DFT results

Within r2SCAN meta-GGA, HfTi₅Rh₆ (space group Immm, #71) is found to have a compression modulus of 199 GPa.
ScMgIrPt (space group P4mm, #99) was studied in r2SCAN meta-GGA, where its compression modulus equals 155 GPa.
Within r2SCAN+rVV10, Y2Sc3Sb2 (space group C2/m) is found to have a compression modulus of 70 GPa.
Ru₂HfAl (space group P4/mmm, #123) was studied in r2SCAN meta-GGA, where its compression modulus equals 212 GPa.
VFe₂Ru (space group F4̄3m, #216) was studied in r2SCAN meta-GGA, where its compression modulus equals 197 GPa.
Within r2SCAN meta-GGA, La₃Zn₈Ga₃ (space group C2/m, #12) is found to have a compression modulus of 72 GPa.
La₂Te₂S (space group Cmc2₁, #36) was studied in r2SCAN+rVV10, where its compression modulus equals 51 GPa.
Y₆PSe₂S₃ (space group C2/m, #12) was studied in r2SCAN meta-GGA, where its compression modulus equals 90 GPa.
Within r2SCAN+rVV10, CuIn₂Te₄ (space group C2/m, #12) is found to have a compression modulus of 30 GPa.
Within r2SCAN meta-GGA, Ag₂Au₂Zn₃ (space group C2/m, #12) is found to have a compression modulus of 112 GPa.
Within r2SCAN meta-GGA, Mg₂Ir₆B (space group Fm3̄m, #225) is found to have a compression modulus of 253 GPa.
thorium diselenide (space group Pnma, #62) was studied in r2SCAN+rVV10, where its compression modulus equals 88 GPa.